First-principles data

cubic purple gold (space group Fm-3m), O bound to the Au vacancy, O adjacent to 3 Al by r2SCAN (remark: not checked against measurements) => binding energy of interstitial O to the vacancy (positive if they attract, without zero-point energy) 2.02 eV, binding energy of interstitial O to the vacancy (positive if they attract, with zero-point energy) 2.02 eV
Os (space group P63/mmc), O trapped at a vacancy, O next to 3 Os by RPBE on rescaled r2SCAN geometries (remark: not checked against measurements) => binding energy of interstitial O to the vacancy (positive if they attract, without zero-point energy) 3.45 eV, binding energy of interstitial O to the vacancy (positive if they attract, with zero-point energy from r2SCAN) 3.48 eV
cubic platinum dialuminide (space group Fm-3m), O bound to the Pt vacancy, O adjacent to 3 Al by PBEsol on rescaled r2SCAN geometries (remark: not checked against measurements; a lower, broken-up form of the interstitial isn't counted) => binding energy of interstitial O to the vacancy (positive if they attract, without zero-point energy) 2.28 eV, binding energy of interstitial O to the vacancy (positive if they attract, with zero-point energy from r2SCAN) 2.29 eV
TiAlN2 (space group I41/amd), O trapped at a vacancy of Al, O next to 2 Al and 3 Ti and 1 N, host N displaced off the lattice sites by r2SCAN (remark: not checked against measurements; a site further from the vacancy may bind it more; the lone vacancy reconstructs, with one Ti atom moved from its own site to a site of Al) => binding energy of interstitial O to the vacancy (positive if they attract, without zero-point energy) -0.16 eV, binding energy of interstitial O to the vacancy (positive if they attract, with zero-point energy) -0.17 eV
Ni2Al3 (space group P-3m1), O trapped at a vacancy of Ni, O next to 4 Al by r2SCAN (remark: not checked against measurements) => binding energy of interstitial O to the vacancy (positive if they attract, without zero-point energy) 1.11 eV, binding energy of interstitial O to the vacancy (positive if they attract, with zero-point energy) 1.12 eV
cubic aluminium (space group Fm-3m), O–vacancy complex, O adjacent to 3 Al by r2SCAN (remark: not checked against measurements) => binding energy of interstitial O to the vacancy (positive if they attract, without zero-point energy) 0.13 eV, binding energy of interstitial O to the vacancy (positive if they attract, with zero-point energy) 0.13 eV
Pd2Si (space group P-62m), O trapped at a vacancy of Pd, the lowest of the inequivalent Pd sites, O next to 2 Si by r2SCAN (remark: not checked against measurements; the whole cell distorts, so it may depend much on the cell's size) => binding energy of interstitial O to the vacancy (positive if they attract, without zero-point energy) 1.14 eV, binding energy of interstitial O to the vacancy (positive if they attract, with zero-point energy) 1.13 eV
cubic trimolybdenum silicide (space group Pm-3n), O bound to the Si vacancy, O coordinated to 4 Mo, one Mo atom shifted from its own site onto the Si sublattice by r2SCAN (remark: not checked against measurements) => binding energy of interstitial O to the vacancy (positive if they attract, without zero-point energy) 2.20 eV, binding energy of interstitial O to the vacancy (positive if they attract, with zero-point energy) 2.22 eV
TiAl3 (space group I4/mmm), O trapped at a vacancy of Al, the lowest of the inequivalent Al sites, O next to 2 Al and 2 Ti by r2SCAN (remark: not checked against measurements) => binding energy of interstitial O to the vacancy (positive if they attract, without zero-point energy) 1.36 eV, binding energy of interstitial O to the vacancy (positive if they attract, with zero-point energy) 1.35 eV
Hf (space group P63/mmc), O trapped at a vacancy, O next to 5 Hf by PBEsol on rescaled r2SCAN geometries (remark: not checked against measurements; a site further from the vacancy may bind it more) => binding energy of interstitial O to the vacancy (positive if they attract, without zero-point energy) 0.05 eV, binding energy of interstitial O to the vacancy (positive if they attract, with zero-point energy from r2SCAN) 0.05 eV
tetragonal Ru2Al3 intermetallic (space group I4/mmm), O bound to the Al vacancy, the lowest of the inequivalent Al sites, O next to 4 Al and 1 Ru, one Ru atom moved from its own site to a site of Al by r2SCAN+rVV10 on rescaled r2SCAN geometries (remark: not checked against measurements) => binding energy of interstitial O to the vacancy (positive if they attract, without zero-point energy) 1.23 eV, binding energy of interstitial O to the vacancy (positive if they attract, with zero-point energy from r2SCAN) 1.25 eV
cubic trinickel silicide (space group Pm-3m), O bound to the Ni vacancy, 1 Si and 2 Ni around the oxygen atom by r2SCAN (remark: not checked against measurements) => binding energy of interstitial O to the vacancy (positive if they attract, without zero-point energy) 1.45 eV, binding energy of interstitial O to the vacancy (positive if they attract, with zero-point energy) 1.48 eV
cubic nickel monoaluminide (space group Pm-3m), O bound to the Ni vacancy, 4 Al and 1 Ni around the oxygen atom by r2SCAN+rVV10 on rescaled r2SCAN geometries (remark: not checked against measurements) => binding energy of interstitial O to the vacancy (positive if they attract, without zero-point energy) 1.56 eV, binding energy of interstitial O to the vacancy (positive if they attract, with zero-point energy from r2SCAN) 1.59 eV
TiSi2 (space group Cmcm), O trapped at a vacancy of Si, the lowest of the inequivalent Si sites, O next to 1 Si and 2 Ti by r2SCAN (remark: not checked against measurements) => binding energy of interstitial O to the vacancy (positive if they attract, without zero-point energy) 1.19 eV, binding energy of interstitial O to the vacancy (positive if they attract, with zero-point energy) 1.21 eV
hexagonal titanium aluminum carbide (Ti2AlC) (space group P63/mmc), O bound to the Al vacancy, O adjacent to 3 Ti by PBEsol on rescaled r2SCAN geometries (remark: not checked against measurements) => binding energy of interstitial O to the vacancy (positive if they attract, without zero-point energy) 0.50 eV, binding energy of interstitial O to the vacancy (positive if they attract, with zero-point energy from r2SCAN) 0.50 eV
cubic titanium mononitride (space group Fm-3m), O bound to the N vacancy, O adjacent to 6 Ti by r2SCAN+rVV10 on rescaled r2SCAN geometries (remark: not checked against measurements) => binding energy of interstitial O to the vacancy (positive if they attract, without zero-point energy) 6.76 eV, binding energy of interstitial O to the vacancy (positive if they attract, with zero-point energy from r2SCAN) 6.82 eV
cubic niobium metal (space group Im-3m), O–vacancy complex, O adjacent to 5 Nb by RPBE on rescaled r2SCAN geometries (remark: not checked against measurements) => binding energy of interstitial O to the vacancy (positive if they attract, without zero-point energy) 0.81 eV, binding energy of interstitial O to the vacancy (positive if they attract, with zero-point energy from r2SCAN) 0.81 eV
cubic copper (space group Fm-3m), O–vacancy complex, O adjacent to 4 Cu by r2SCAN (remark: not checked against measurements) => binding energy of interstitial O to the vacancy (positive if they attract, without zero-point energy) 0.90 eV, binding energy of interstitial O to the vacancy (positive if they attract, with zero-point energy) 0.92 eV
cubic wolfram (space group Pm-3n), O–vacancy complex, lowest-energy W site, O coordinated by 4 W by r2SCAN+rVV10 on rescaled r2SCAN geometries (remark: not checked against measurements) => binding energy of interstitial O to the vacancy (positive if they attract, without zero-point energy) 1.77 eV, binding energy of interstitial O to the vacancy (positive if they attract, with zero-point energy from r2SCAN) 1.81 eV
orthorhombic rhodium monosilicide (space group Pnma), O bound to the Si vacancy, 2 Si and 1 Rh around the oxygen atom by PBEsol on rescaled r2SCAN geometries (remark: not checked against measurements) => binding energy of interstitial O to the vacancy (positive if they attract, without zero-point energy) 1.70 eV, binding energy of interstitial O to the vacancy (positive if they attract, with zero-point energy from r2SCAN) 1.72 eV
cubic hafnium mononitride (space group Fm-3m), O bound to the N vacancy, O adjacent to 6 Hf by RPBE on rescaled r2SCAN geometries (remark: not checked against measurements) => binding energy of interstitial O to the vacancy (positive if they attract, without zero-point energy) 3.24 eV, binding energy of interstitial O to the vacancy (positive if they attract, with zero-point energy from r2SCAN) 3.30 eV
cubic scandium trialuminide (space group Pm-3m), O bound to the Al vacancy, 3 Al and 2 Sc around the oxygen atom by r2SCAN (remark: not checked against measurements) => binding energy of interstitial O to the vacancy (positive if they attract, without zero-point energy) 0.36 eV, binding energy of interstitial O to the vacancy (positive if they attract, with zero-point energy) 0.38 eV
cubic palladium (space group Fm-3m), O–vacancy complex, O adjacent to 3 Pd by r2SCAN+rVV10 on rescaled r2SCAN geometries (remark: not checked against measurements; run without spin, though r2SCAN would give the crystal moments) => binding energy of interstitial O to the vacancy (positive if they attract, without zero-point energy) 0.85 eV, binding energy of interstitial O to the vacancy (positive if they attract, with zero-point energy from r2SCAN) 0.87 eV
hexagonal ruthenium metal (space group P63/mmc), O–vacancy complex, O adjacent to 3 Ru by r2SCAN (remark: not checked against measurements) => binding energy of interstitial O to the vacancy (positive if they attract, without zero-point energy) 2.55 eV, binding energy of interstitial O to the vacancy (positive if they attract, with zero-point energy) 2.59 eV
hexagonal tungsten monocarbide (space group P-6m2), O bound to the C vacancy, 6 W and 8 C around the oxygen atom by r2SCAN (remark: not checked against measurements) => binding energy of interstitial O to the vacancy (positive if they attract, without zero-point energy) 6.69 eV, binding energy of interstitial O to the vacancy (positive if they attract, with zero-point energy) 6.74 eV
cubic rhodium aluminide (space group Pm-3m), O bound to the Al vacancy, 4 Al and 1 Rh around O, with one Rh hop giving V_Rh + Rh_Al by r2SCAN+rVV10 on rescaled r2SCAN geometries (remark: not checked against measurements) => binding energy of interstitial O to the vacancy (positive if they attract, without zero-point energy) 0.28 eV, binding energy of interstitial O to the vacancy (positive if they attract, with zero-point energy from r2SCAN) 0.29 eV